DFT results

K3AgO2 in Ibam; r²SCAN; first-neighbor distance r(Ag–O) 2.09 angstrom; first-neighbor distance r(K–O) 2.63 angstrom
Sr12Au6In in #204; r²SCAN; reflectance at 450 nm 38 %; reflectance at 550 nm 59 %; reflectance at 633 nm 54 %; reflectance at 650 nm 52 %